Computed values

1. ferroelectric orthorhombic HfO2, carbon–fluorine complex (C_O–F_O), charge +2, spin 1/2, on the O site with 3 Hf at a mean 2.10 Å and the O site with 3 Hf at a mean 2.10 Å, about C1 symmetry, nucleus: F with 3 Hf at 2.15 to 2.43 Å, part of the defect, 2.76 Å from the atom with the most spin: DFT-HSE06 (remark: the electron may be partly the host's own; in a test radical the isotropic part was over 25% off the all-electron value) isotropic ¹⁹F hyperfine coupling constant 61.6 MHz, anisotropic ¹⁹F hyperfine constant b (A∥ = a + 2b) 18.2 MHz
2. InGaZnO4 in P2/m, Li on Zn's site next to interstitial F, Ga and Zn ordered in rows, charge +1, spin 3/2, about C1 symmetry, nucleus: F with 1 Li at 1.87 Å, 1 Ga at 1.92 Å and 1 Zn at 1.99 Å, part of the defect, 2.32 Å from the atom with the most spin: DFT-HSE06 (remark: in a test radical the isotropic part was over 25% off the all-electron value) isotropic ¹⁹F hyperfine coupling constant 32.4 MHz, anisotropic ¹⁹F hyperfine constant b (A∥ = a + 2b) -17.8 MHz
3. bixbyite In2O3 in Ia-3, Zn on In's site next to interstitial F, charge -1, spin 1/2, on the In site with 6 O at a mean 2.18 Å, about C1 symmetry, nucleus: F with 2 In at 2.13 to 2.15 Å and 1 O at 2.34 Å, part of the defect, 2.34 Å from the atom with the most spin: DFT-HSE06 (remark: in a test radical the isotropic part was over 25% off the all-electron value) isotropic ¹⁹F hyperfine coupling constant 114 MHz, anisotropic ¹⁹F hyperfine constant b (A∥ = a + 2b) 103 MHz
4. sinoite (Si2N2O), fluorine–nitrogen complex (F_O–N_O), charge +1, spin 1/2, about Cs symmetry, nucleus: F with 2 Si at 1.78 to 1.79 Å, part of the defect, 3.04 Å from the atom with the most spin: PBEsol on HSE06 geometries (remark: in a test radical the isotropic part was over 25% off the all-electron value) isotropic ¹⁹F hyperfine coupling constant -3.52 MHz, anisotropic ¹⁹F hyperfine constant b (A∥ = a + 2b) 1.00 MHz